Simulation summary

When LiRuO<sub>2</sub> (space group Fd-3m, #227) is calculated with SCAN, the ρ is 6.36 g/cm^3 and the N(E<sub>F</sub>) is 0.24 per eV per atom.
We ran r²SCAN on Ba<sub>2</sub>Ni<sub>2</sub>Cu (space group R-3m, #166) and found that its ρ is 5.29 g/cm^3, its energy relative to competing phases is 5 meV per atom and its N(E<sub>F</sub>) is 0.58 per eV per atom.
When Sc<sub>3</sub>HfN<sub>4</sub> (space group I4/mmm, #139) is calculated with r²SCAN, the ρ is 6.74 g/cm^3, the energy relative to competing phases is -5 meV per atom, the cohesive energy (E<sub>coh</sub>) is 6.88 eV atom⁻¹ and the N(E<sub>F</sub>) is 0.15 per eV per atom.
We ran r²SCAN on Ba4Bi2Cd2O10(O2) (space group Cm) and found that its ρ is 7.00 g/cm^3, its energy relative to competing phases is 51 meV per atom and its cohesive energy (E<sub>coh</sub>) is 4.29 eV atom⁻¹.
We ran r2SCAN+rVV10 on Hg<sub>2</sub>TeF<sub>5</sub> (space group Cm, #8) and found that its ρ is 7.18 g/cm^3, its energy relative to competing phases is 21 meV per atom, its cohesive energy (E<sub>coh</sub>) is 2.78 eV atom⁻¹ and its N(E<sub>F</sub>) is 0.03 per eV per atom.
When Sr2VMoO6 (space group Fm-3m) is calculated with r²SCAN, the ρ is 5.77 g/cm^3, the energy relative to competing phases is -5 meV per atom, the cohesive energy (E<sub>coh</sub>) is 5.96 eV atom⁻¹ and the N(E<sub>F</sub>) is 0.14 per eV per atom.
When Pd<sub>3</sub>Sb<sub>2</sub>Te<sub>2</sub> (space group R-3m, #166) is calculated with rev-vdW-DF2, the ρ is 8.28 g/cm^3, the energy relative to competing phases is 29 meV per atom and the N(E<sub>F</sub>) is 0.53 per eV per atom.
We ran r2SCAN+U on Cu<sub>2</sub>PdO<sub>3</sub> (space group C2/c, #15) and found that its ρ is 6.86 g/cm^3 and its energy relative to competing phases is 2 meV per atom.
We ran r²SCAN on MgNi2Ga (space group P63/mmc) (no spin) and found that its ρ is 6.37 g/cm^3, its cohesive energy (E<sub>coh</sub>) is 3.73 eV atom⁻¹ and its N(E<sub>F</sub>) is 0.514 per eV per atom.
We ran r²SCAN on GaSiCN (space group I2<sub>1</sub>2<sub>1</sub>2<sub>1</sub>, #24) and found that its ρ is 4.79 g/cm^3 and its cohesive energy (E<sub>coh</sub>) is 5.47 eV atom⁻¹.
We ran r²SCAN on Sc<sub>3</sub>Os<sub>3</sub>Ge<sub>2</sub>B (space group P-62m, #189) and found that its ρ is 10.74 g/cm^3, its energy relative to competing phases is -43 meV per atom, its cohesive energy (E<sub>coh</sub>) is 6.33 eV atom⁻¹ and its N(E<sub>F</sub>) is 0.27 per eV per atom.
We ran r²SCAN on Pb<sub>3</sub>MgSe<sub>2</sub>S<sub>2</sub> (space group I4/mmm, #139) and found that its ρ is 6.88 g/cm^3, its energy relative to competing phases is 116 meV per atom and its cohesive energy (E<sub>coh</sub>) is 3.45 eV atom⁻¹.
We ran r²SCAN on Bi<sub>6</sub>SeO<sub>12</sub> (space group R-3, #148) and found that its ρ is 8.81 g/cm^3, its energy relative to competing phases is 103 meV per atom and its cohesive energy (E<sub>coh</sub>) is 3.77 eV atom⁻¹.
We ran r2SCAN+rVV10 on Ag3TaSe4 (space group P-43m) and found that its ρ is 5.85 g/cm^3, its energy relative to competing phases is 11 meV per atom and its cohesive energy (E<sub>coh</sub>) is 4.01 eV atom⁻¹.
When BeAlAsPo (space group R3m, #160) is calculated with r2SCAN+rVV10, the ρ is 5.57 g/cm^3, the energy relative to competing phases is 17 meV per atom and the cohesive energy (E<sub>coh</sub>) is 3.63 eV atom⁻¹.
When RbMoSbO<sub>6</sub> (space group Ima2, #46) is calculated with r²SCAN, the ρ is 4.81 g/cm^3, the energy relative to competing phases is -22 meV per atom and the cohesive energy (E<sub>coh</sub>) is 4.85 eV atom⁻¹.
We ran r²SCAN on NiBeSi (space group P42/mmc) and found that its ρ is 4.48 g/cm^3, its cohesive energy (E<sub>coh</sub>) is 4.59 eV atom⁻¹ and its N(E<sub>F</sub>) is 0.375 per eV per atom.
When Ti2NbCN2 (space group R3m) is calculated with r²SCAN, the ρ is 6.29 g/cm^3, the energy relative to competing phases is 35 meV per atom, the cohesive energy (E<sub>coh</sub>) is 6.97 eV atom⁻¹ and the N(E<sub>F</sub>) is 0.30 per eV per atom.
When Lu<sub>3</sub>O<sub>4</sub>F (space group C2/c, #15) is calculated with r²SCAN, the ρ is 9.13 g/cm^3, the energy relative to competing phases is 189 meV per atom and the cohesive energy (E<sub>coh</sub>) is 6.93 eV atom⁻¹.
When TlPbCo<sub>2</sub>GeO<sub>4</sub>(PO<sub>4</sub>) (space group P2<sub>1</sub>, #4) is calculated with r2SCAN+U, the ρ is 5.93 g/cm^3.
We ran r²SCAN on ErBiO<sub>4</sub> (space group P2/c, #13) and found that its ρ is 9.51 g/cm^3 and its energy relative to competing phases is -11 meV per atom.
When SrSiTeO<sub>6</sub> (space group P312, #149) is calculated with r²SCAN, the ρ is 4.89 g/cm^3, the energy relative to competing phases is 7 meV per atom and the cohesive energy (E<sub>coh</sub>) is 5.16 eV atom⁻¹.
We ran r²SCAN on MnIrAl<sub>4</sub> (space group Pmmm, #47) and found that its ρ is 7.06 g/cm^3, its energy relative to competing phases is 76 meV per atom, its cohesive energy (E<sub>coh</sub>) is 4.65 eV atom⁻¹ and its N(E<sub>F</sub>) is 0.32 per eV per atom.
We ran r2SCAN+rVV10 on copper indium telluride (CuInTe<sub>2</sub>) (space group I-42d, #122) and found that its ρ is 6.04 g/cm^3, its energy relative to competing phases is -27 meV per atom and its cohesive energy (E<sub>coh</sub>) is 3.28 eV atom⁻¹. Experiment gives it a density of 6.1 g/cm³ (chalcopyrite) and a cohesive energy of 2.78 eV per atom (heat of atomization).
When Ho<sub>2</sub>CuGe<sub>3</sub> (space group P3m1, #156) is calculated with r²SCAN, the ρ is 8.58 g/cm^3, the energy relative to competing phases is 97 meV per atom and the N(E<sub>F</sub>) is 0.31 per eV per atom.
When Nb17V6Tc8O16 (space group P4/mmm) is calculated with r²SCAN, the ρ is 8.02 g/cm^3, the energy relative to competing phases is 36 meV per atom, the cohesive energy (E<sub>coh</sub>) is 6.59 eV atom⁻¹ and the N(E<sub>F</sub>) is 0.39 per eV per atom.
When gallium vanadate (GaVO<sub>4</sub>) (space group P2<sub>1</sub>2<sub>1</sub>2<sub>1</sub>, #19) is calculated with r²SCAN, the ρ is 3.02 g/cm^3, the energy relative to competing phases is 36 meV per atom and the cohesive energy (E<sub>coh</sub>) is 5.44 eV atom⁻¹.
We ran r2SCAN+D4 on ThPo<sub>5</sub> (space group Cmcm, #63) and found that its ρ is 8.40 g/cm^3, its energy relative to competing phases is 40 meV per atom and its N(E<sub>F</sub>) is 0.04 per eV per atom.
We ran r2SCAN+rVV10 on ordered Mg<sub>0.5</sub>Hg<sub>0.5</sub>SnAs<sub>2</sub> (space group I-4, #82) and found that its ρ is 5.71 g/cm^3, its energy relative to competing phases is 13 meV per atom and its cohesive energy (E<sub>coh</sub>) is 2.93 eV atom⁻¹.
When CaCuOI<sub>2</sub> (space group C2/m, #12) (spin-restricted) is calculated with r2SCAN+rVV10, the ρ is 4.77 g/cm^3 and the cohesive energy (E<sub>coh</sub>) is 3.65 eV atom⁻¹.
When Pb<sub>2</sub>MgS<sub>3</sub> (space group P4/mmm, #123) is calculated with r2SCAN+rVV10, the ρ is 6.21 g/cm^3 and the cohesive energy (E<sub>coh</sub>) is 3.77 eV atom⁻¹.
We ran HSE06 on ZnGe<sub>3</sub>As<sub>2</sub> (space group I-4m2, #119) and found that its ρ is 5.24 g/cm^3 and its energy relative to competing phases is 28 meV per atom.